Simulation summary

At the PET-OMat-S (machine-learned potential) level, the (1 0 0) face of FeB-type titanium monosilicide [Pnma] (6.5-Å-thick slab) shows a γ_surf of 2.27 J m⁻². At the PBE level, the (010) surface of WP2 [Cmc21] (11.2 Å film) shows a γ_surf of 1.40 J m⁻². According to RPBE, the (11-20) face of rhombohedral Mg2SSe [R-3m] (5.6-Å-thick slab) has a γ_surf of 0.88 J m⁻². At the PBEsol level, the (0001) face of hexagonal Mn3Pt [P63/mmc] (7.9-Å-thick slab) (remark: doubtful) shows a γ_surf of 2.90 J m⁻². At the PBE level, the (11-20) face of rhombohedral AlInN2 [R-3m] (6.1-Å-thick slab) shows a γ_surf of 1.46 J m⁻². According to MACE-MPA-0 (machine-learned potential), the (1 1 0) face of cubic tantalum [Im-3m] (9.4-Å-thick slab) has a γ_surf of 2.19 J m⁻². Measurements on Ta (Im-3m) find a mean surface energy of 2.5 J/m² (solid-vapor, at the melting point). According to PBEsol, the (0 0 1) face of tetrarooseveltite (bismuth arsenate) (8.7-Å-thick slab) has a γ_surf of 0.55 J m⁻². According to MACE-MPA-0 (machine-learned potential), the (1 0 0) face of orthorhombic Si3C2Ge [Imm2] (8.1-Å-thick slab) has a γ_surf of 1.30 J m⁻².